Simulation summary

Calculations on the C$_\text{Si}$ defect in Ti$_{5}$Si$_{3}$ (pentatitanium trisilicide) (P6$_{3}$/mcm, No. 193) (1 in 12) with HSE06 yield a substitutional energy of 2.08 eV.

With HSE06, we obtain for the Bi$_\text{Sn}$ defect in SnZrSr$_{2}$O$_{6}$ (P2$_{1}$/c, No. 14) (1 in 4) (remark: doubtful) a cell spin magnetic moment of 0.500 μB and a maximum local spin moment of 0.092 μB.